Crystal  Symmetry  System  Method  Remark  Result
HfZrO4  Pc  Sr on Hf's site, net spin 2 μB at charge +2 and 1 μB at charge +1  hybrid DFT (HSE06)  the same atoms are lower as another defect; the host itself traps this carrier about as well  double donor level (2+/+) above Ev 0.61 eV; double donor level (2+/+) below Ec 5.01 eV
GaAs  -  defect pair of Sn substituting for Ga and an As-on-Ga antisite defect, charge +1, atom: Sn with 4 As at 2.57 to 2.61 Å, part of the defect  DFT (r2SCAN)  -  Sn Bader charge q (ground state) 0.80 e
Ru(10-11) with one Ru atom 4.4 Å below the surface replaced by Rh  -  -  RPBE on rescaled rev-vdW-DF2 geometries  the same calculation in rev-vdW-DF2 missed its lab check on pure metals  substitution energy of Rh for Ru relative to bulk Rh and bulk Ru -0.02 eV
splitting of adsorbed MoOCl4 into adsorbed MoCl4 and one oxygen adatom on Si-terminated Mo3Si(110) with silicon predeposited at an areal density of 8.9 atoms/nm²  -  1.35 nm² cell  optB88-vdW//rev-vdW-DF2  the same calculation in rev-vdW-DF2 missed its lab check on clean surfaces' barriers; the surface itself rearranges; only an estimate, as no saddle converged  saddle-point energy with respect to the gaseous reactant -0.89 eV
the reaction CH3OH* + Br* → CH3O* + HBr* on W(110)  -  -  harmonic transition-state theory on r2SCAN+rVV10//rev-vdW-DF2  the same calculation in rev-vdW-DF2 missed its lab check on barriers  log10(kf/s⁻¹) at 200 °C, per site at unit coverages -1.6; log10(kf/s⁻¹) at 300 °C, per site at unit coverages 0.8; log10(kf/s⁻¹) at 400 °C, per site at unit coverages 2.5; log10 kb (s⁻¹ per site, unit coverages) at 300 °C 9.4
gaseous Y(MeCp)2  -  name: bis(methylcyclopentadienyl)yttrium  ωB97M-V//ωB97X-D3(BJ)  spin-contaminated  weight of Y-centered 4d orbitals in the relaxed anion's excess-electron orbital 20 %; weight of the relaxed anion's excess-electron orbital outside the span of the occupied free-atom shells 24 %; RMS orbital radius of the additional electron in the relaxed negative ion 3.1 angstrom
amorphous oxide with a metal composition of In:Ga:Zn = 2:1:1  -  O atom (bonded to 2 In, 1 Ga and 1 Zn; 2.90 Å from the defect) at an O vacancy holding two H (charge 0; as two H on metals; the missing O was bonded to 1 In, 2 Ga and 1 Zn; nearest metals Ga at 1.7 Å, Zn at 1.8 Å, In at 2.2 Å, Ga at 3.1 Å and In at 3.7 Å)  HSE06 on r2SCAN geometries  such values missed their lab check; a learned potential made the glass  ¹⁷O QCC (C_Q) 2.17 MHz
3C-SiC (space group F-43m) doped with 1.5×10²¹ cm⁻³ O occupying 3.12% of the Si sites  -  periodic array of neutral dopants, at the undoped r2SCAN lattice, site symmetry mm2, no spin-orbit coupling  TASK on r2SCAN geometries  not checked against measurements; other states lie between the host-like edges  calculated lowest unoccupied minus highest occupied band energy in the doped supercell over the k-point set 0.857 eV
gaseous P(OMe)  -  name: methoxophosphorus  binary-encounter-Bethe (BEB) theory on G0W0 levels//ωB97X-D3(BJ)  not checked against measurements  electron energy at which the ionization cross section peaks 72 eV
interstitial metal atom, W, in organosilicate low-k dielectric (SiCOH) with [CH3]/[Si] = 2/3  -  charge 0, mean over cells  DFT (r2SCAN)  the glass is a bond-switching model; an electronic state is unsure; a saddle is unconfirmed; charge or spin leaves the guest in some cells  Q_Bader(W) at the saddle point of the migration path 1.31 e; M_tot (migration transition state) 1.5 μB; closest-atom distance from W in the transition-state configuration for migration 1.69 angstrom; distortion energy of the amorphous matrix at the saddle point for migration 12.88 eV
Ni diffusion along the Σ3 (112)[1-10] symmetric tilt grain boundary in fcc Al  -  -  RPBE  the same calculation in r2SCAN missed its lab check; may depend on the cell's width  Ni interstitial(cy) migration barrier along [11-1] 1.29 eV
nitrogen dangling-bond site (2 Ga + 1 Al back bonds) with extra F near the interface that Al2O3 forms with the (0001) surface of Al0.25Ga0.75N  -  1.3 Å into the Al0.25Ga0.75N from interface 2, the N face, (000-1), of Al0.25Ga0.75N against Al2O3  TASK  one site in one model; a lower structure may be missing; the passivant doesn't stay bonded at the defect; the defect moves or rebonds away from this site; the same calculation in HSE06 missed its lab check  (0/-1) charge transition level above the VBM of Al0.25Ga0.75N 0.58 eV; (-1/-2) charge transition level above the VBM of Al0.25Ga0.75N 1.53 eV
MgAl2O4 spinel  -  interstitial Ti atom, with the pure elements as reservoirs  rev-vdW-DF2 with HSE06 band edges  a lower state may be missing; an unsure finite-size correction; not checked against measurements  formation energy for EF in the middle of the band gap 2.79 eV; equilibrium charge state for a mid-gap Fermi level 3 e
clean β-Si3N4(0001) slab  -  C atom (in C6H14NSi; bonded to H, N and 2 C; one of 2 alike) of reacted SiH3(NiPr2) (split into C6H14NSi (on N and Si), H (on Si) and 2 × H (on N)), coverage 0.67 per nm²  r2SCAN on r2SCAN+rVV10 geometries  the surface is metastable, as it has a lower form; other products may be lower  ground-state q_Bader(C) 0.41 e; Bader atomic charge q(C) in the core-hole final state, hole charge counted -0.70 e; Bader electron gain ΔN of the adsorbate in response to core ionization (overestimates the transferred charge) 0.19; spread of the C 1s initial-state shifts across like atoms (highest minus lowest) 0.17 eV
Ge  -  interstitial Mn atom, at the measured lattice, charge +1, spin 2, about C3v symmetry, nucleus: Ge with 4 Ge at 2.43 to 2.53 Å and 1 Mn at 2.88 Å, 2.88 Å from the atom with the most spin, mean of 3 alike  PBEsol on HSE06 geometries  -  spin density integrated over the atom's Voronoi cell -0.002 electrons
α-cristobalite SiO2(101) with 4.9 Q³ silanols/nm²  -  V atom (in C3H8O2V; bonded to 2 O and H, and to O of the surface) of the adsorbed product of the step O-VO(OiPr)2* → O-VHO(OiPr)* + Me2C=O (earlier: VO(OiPr)3 binds at O-H and loses OiPr as iPrOH), coverage 0.61 per nm²  r2SCAN ΔSCF on r2SCAN+rVV10 geometries  its lab check passed, but had no case like this; its calibration, in a metal, may not carry over; the product may have lower forms; less sure, as electrons probably drifted into a level that the hole pulls down; less sure for a transition metal in a compound  V 2p3/2 binding energy (referenced to the vacuum level of the adsorbate-free surface, calibrated to one measured line) 522.66 eV